DFT results

At the r²SCAN+U level, tetragonal VAl₂O₄ (103) in P4₁22 (remark: may be polar) shows a surface formation energy of 2.0 J m-2. At the r²SCAN+rVV10 level, the (017) surface of Sb5B24O2N22Br6F in P1 shows a surface formation energy of 0.1 J m-2. At the DFT-PBEsol level, tetragonal CoNiCa₂N₂ (001) in P4₂/mnm shows a surface formation energy of 1.4 J m-2. At the DFT-r2SCAN level, the (211) surface of Mn2Al3 in P4132 shows a surface formation energy of 1.6 J m-2. At the DFT-r2SCAN level, orthorhombic AgCs₃I₂ (010) in Cmcm shows a surface formation energy of 0.1 J m-2. At the DFT-r2SCAN level, rhombohedral SrSi₉ (0001) in R3̄m shows a surface formation energy of 1.0 J m-2. At the DFT-r2SCAN level, rhombohedral OsAlBiNaO₆ (202̄5) in R3 (remark: may be polar) shows a surface formation energy of 1.2 J m-2. According to DFT-r2SCAN, orthorhombic Ta₃BN (001) in Cmcm has a surface formation energy of 2.9 J m-2. According to r²SCAN+rVV10, tetragonal Cs₃AsF₇ (101) in P4/mbm (remark: perhaps lowered by a distortion) has a surface formation energy of 0.1 J m-2. At the DFT-PBEsol level, trigonal Fe₈Nb₃Zr (101̄3) in P3m1 shows a surface formation energy of 3.0 J m-2. According to DFT-r2SCAN, monoclinic Ta₄IrNi₇Te₈ (100) in Cm (non-spin-polarized) has a surface formation energy of 0.0 J m-2. At the DFT-r2SCAN level, the (110) surface of Mg3As2 in Ia-3 shows a surface formation energy of 0.8 J m-2.